## Nb$_4$Mo$_3$Ru in Pmmm
r2SCAN results
cell length a: 3.196 Å
b: 4.533 Å
unit-cell edge length c: 9.081 Å
density: 9.601 g cm⁻³
nearest-neighbor distance averaged over all atoms: 2.760 Å

## antiperovskite Mn$_4$N in Pm-3m, at 12 GPa
PBEsol results
DOS within ~0.2 eV of E$_F$: 0.900 states/eV per atom
spin polarization P close to the Fermi level: 60.33 %
maximum atom-resolved spin moment: 2.859 μ_B
measured: Mn4N (Pm-3m) at ambient pressure: ordered moment 0.9 μB (for Mn, face-centre Mn site, antiparallel to corner Mn)

## orthorhombic ZnSiN2 in Pna21, +5.4% shear strain between [001] and [100]
PBEsol results
lowest q = 0 optical phonon frequency ν$_{opt}$ (minus sign if imaginary): 140.3 cm^-1
mean electronic dielectric constant ε$_∞$: 5.222
orientationally averaged refractive index in the long-wavelength limit: 2.285
measured: ZnSiN2 (Pna21): refractive index 2.205 (film, at 676.4 nm, along c, TE max guided mode, assumed to be n_z)

## LuTaSe$_4$ in C2/c
r2SCAN results
density: 7.671 g cm⁻³
nearest-neighbor distance averaged over all atoms: 2.555 Å
cell length a: 8.103 Å
b: 14.05 Å
unit-cell edge length c: 6.376 Å
angle β between the conventional lattice vectors a and c: 126.8 degrees

## TaNb3Au2 in Amm2, on the lattice of TaMo3Au2
vdW-DF-cx results
DOS within ~0.2 eV of E$_F$: 0.560 states/eV per atom

## CaRu2SiGe in I4mm
HSE06 results
volume: 17 A^3/atom

## Mn2InGa in P4/mmm
HISS results
net spin moment: 2.2 Bohr magnetons per atom

## tetragonal CaTaNO₂ in No. 99
PBEsol results
enthalpy of formation: -2.4 eV atom⁻¹

## ordered Hf$_{1.5}$Ti$_{0.5}$Rh in P4mm, -0.75% biaxial strain in the (001) plane
PBEsol results
lowest q = 0 optical phonon frequency ν$_{opt}$ (minus sign if imaginary): 66.97 cm^-1

## Ni$_8$Sn in I4/mmm
PBEsol results
remark: without LO-TO splitting
maximum zone-center phonon frequency (no LO-TO splitting): 281 cm^-1

## LaZn$_4$Si$_3$ in P4/mmm
r2SCAN+SOC results
DOS within ~0.2 eV of E$_F$: 0.201 states/eV per atom

## PbMgZn2Se2Te2 in Cm
r2SCAN results
lowest q = 0 optical phonon frequency ν$_{opt}$ (minus sign if imaginary): 39.60 cm^-1
mean electronic dielectric constant ε$_∞$: 9.009
orientationally averaged refractive index in the long-wavelength limit: 3.002